First-principles data

| formula | symmetry | case | functional | remark | result |
|---|---|---|---|---|---|
| InGaZnO4 | P2/m | (N(O) + Si(Ga)) complex, ordered cations, ground-state configuration in each charge state | HSE06 | not checked against measurements | (+2/+1) CTL above the VBM 0.72 eV; pressure dependence of the (+2/+1) level above E_V, d(E_T − E_V)/dP -32 meV/GPa; pressure coefficient of the (+2/+1) transition level relative to the conduction band, as depth below the CBM 55 meV/GPa |
| (Nb_MoV_Se) pair in suspended monolayer 2H-MoSe2 | - | - | dielectric-dependent range-separated hybrid r2SCAN | the defect holds the carrier little better than the perfect sheet does; such values missed their lab check | (-1/-2) CTL above the VBM 2.62 eV; (-1/-2) CTL below the CBM -0.18 eV; (-1/-2) charge transition level relative to the vacuum level -3.37 eV |
| one N atom replacing one O atom in amorphous In-Ga oxide (In:Ga atomic ratio 3:1) | - | where the host O had one 1.97 Å bond to Ga and three bonds to In of 2.12, 2.19 and 2.32 Å | r²SCAN | a learned potential made the glass; not checked against measurements, and a related check on crystals missed; one site in one model | (+1/-1) CTL above the VBM 1.26 eV |
| HfZrO4 | P-1 | Ta(Hf) defect, alloy with ordered site occupancies | G₀W₀@r2SCAN + r2SCAN relaxation energies | spin-orbit coupling matters here, and is left out; less sure for a partly filled d or f shell; the host's gap may be too narrow; not converged with the cell's size; not checked against measurements | (+1/0) CTL above the VBM 4.71 eV |
| free-standing 2H-MoS2 monolayer with Ir at the Mo site | - | - | r2SCAN+rVV10 + spin-orbit coupling | such values missed their lab check | (+2/+1) CTL above the VBM -0.36 eV; (+2/+1) CTL below the CBM 2.09 eV; (+2/+1) charge transition level relative to the vacuum level -6.49 eV; (+1/0) CTL above the VBM 0.69 eV; (+1/0) CTL below the CBM 1.04 eV; (+1/0) charge transition level relative to the vacuum level -5.44 eV |
| complex of substitutional O_B and a neighboring H adatom in an isolated h-BN monolayer | - | - | r2SCAN+rVV10 | the electrons may not be bound; such values missed their lab check | (-1/-2) CTL above the VBM 5.88 eV; (-1/-2) charge transition level relative to the vacuum level -0.17 eV |
| an extra Ba atom in organosilicate glass (SiCOH) with CH2 as a quarter of its bridges | - | mean over cells' lowest sites | HSE06 on r2SCAN geometries | not checked against measurements; the glass is a bond-switching model | (+2/0) CTL above the VBM 3.92 eV |
| wurtzite BeO | P63mc | Ni on Be's site | DD-RSH-CAM | less sure for a partly filled d or f shell; the carriers may be the host's own; a charge may not be stable; the host's gap may be too wide; this method missed its lab check | (+2/+1) CTL above the VBM 0.80 eV; (+2/+1) CTL below the CBM 10.87 eV |
| C | Fd-3m | In(C) defect, lowest-energy structure taken separately for each charge | HSE06 | - | (0/-1) CTL above the VBM 1.64 eV; pressure dependence of the (0/-1) level above E_V, d(E_T − E_V)/dP 2 meV/GPa; pressure coefficient of the (0/-1) transition level relative to the conduction band, as depth below the CBM 3 meV/GPa |
| monoclinic HfO2 | P2_1/c | Au(Hf) defect, net spin moment: 1 μB for charge 0, 0 μB for charge -1 | r²SCAN | one charge is never the lowest (negative U); this method missed its lab check | (0/-1) CTL above the VBM 0.44 eV; (0/-1) CTL below the CBM 4.14 eV |
| excess Mg atom dissolved in fluorosilicate glass (SiOF) at 7% F | - | mean over the most stable site of each cell | r2SCAN+rVV10 on r2SCAN geometries | not checked against measurements; the glass is a bond-switching model | (+2/0) CTL above the VBM 3.69 eV |
| an extra La atom in organosilicate glass (SiCOH) with two methyl groups to three Si | - | mean over cells' lowest sites | HSE06 on r2SCAN geometries | not checked against measurements; the glass is a bond-switching model | (+2/+1) CTL above the VBM 2.36 eV; (+1/0) CTL above the VBM 5.75 eV |
| an extra Mo atom in amorphous Si4O5N2 | - | mean over cells' lowest sites | r2SCAN+rVV10 on r2SCAN geometries | not checked against measurements; a learned potential made the glass; inside a band | (+3/+2) CTL above the VBM -0.10 eV |
| 1T-HfS2 | P-3m1 | interstitial W | r2SCAN+rVV10 with HSE06 band edges | a lower state may be missing; spin-orbit coupling matters here, and is left out; less sure for a partly filled d or f shell | (+3/+2) CTL above the VBM 0.81 eV; (+3/+2) CTL below the CBM 1.05 eV |
| β-Si3N4 | - | N(Si) defect, net spin moment: 1 μB for charge +2, 0 μB for charge +1 | HISS | this method missed its lab check | (+2/+1) CTL above the VBM 0.84 eV; (+2/+1) CTL below the CBM 5.79 eV |
| Sb_Ga in free-standing monolayer GaS | - | - | HSE06 | such values missed their lab check | (+2/+1) CTL above the VBM 0.46 eV; (+2/+1) CTL below the CBM 2.78 eV; (+2/+1) charge transition level relative to the vacuum level -6.32 eV; (+1/0) CTL above the VBM 1.00 eV; (+1/0) CTL below the CBM 2.24 eV; (+1/0) charge transition level relative to the vacuum level -5.77 eV |
| Si2CN4 | Aea2 | In(Si) defect | DD-RSH-CAM | a lower state may be missing; this method missed its lab check | (+1/0) CTL above the VBM 0.89 eV; (+1/0) CTL below the CBM 6.58 eV; (0/-1) CTL above the VBM 1.66 eV; (0/-1) CTL below the CBM 5.81 eV |
| rutile SnO2 | - | As(i) defect | HSE06 + a hydrogenic model with r2SCAN's band mass | a lower state may be missing; the host's gap may be too narrow; the guest may have taken a host atom's site; this method missed its lab check | (+3/+2) CTL above the VBM 2.64 eV; (+3/+2) CTL below the CBM 0.22 eV |
| atomic Zn incorporated interstitially in silicon-rich a-SiN:H ([H] = 13 at.%) | - | mean over the most stable site of each cell | HSE06 on r2SCAN geometries | not checked against measurements; the glass is a bond-switching model | (+2/0) CTL above the VBM 0.86 eV |
| isolated silver adatom on an unsupported phosphorene monolayer | - | - | r2SCAN+rVV10 + spin-orbit coupling | depends on the cell's size; such values missed their lab check | (0/-1) CTL above the VBM 1.26 eV; (0/-1) CTL below the CBM -0.23 eV; (0/-1) charge transition level relative to the vacuum level -3.93 eV |
| an extra Sr atom in organosilicate glass (SiCOH) with two methyl groups to three Si | - | mean over cells' lowest sites | r2SCAN+rVV10 on r2SCAN geometries | not checked against measurements; the glass is a bond-switching model | (+2/0) CTL above the VBM 3.81 eV |
| zincblende SiGe | - | Se(Si) defect, alloy with ordered site occupancy, spin-only moment 1 μ_B at charge state +1, 0 μ_B at charge state 0 | DD-r2SCAN | - | (+1/0) CTL above the VBM 0.74 eV; (+1/0) CTL below the CBM 0.35 eV |
| substitutional N at the O site in a-InGaZnO with In:Ga:Zn = 4:2:3 | - | threefold O site in the pristine host, with Ga at 1.85 Å, Zn at 1.87 Å and In at 2.14 Å | r²SCAN | a learned potential made the glass; not checked against measurements, and a related check on crystals missed; one site in one model | (+1/-1) CTL above the VBM 0.43 eV |
| 4H-SiC | - | Co(Si) defect, hexagonal Si site, spin moment 4 μB in charge state -1 and 3 μB in charge state -2 | r²SCAN | the spin is unsure; this method missed its lab check | (-1/-2) CTL above the VBM 1.65 eV; (-1/-2) CTL below the CBM 0.96 eV |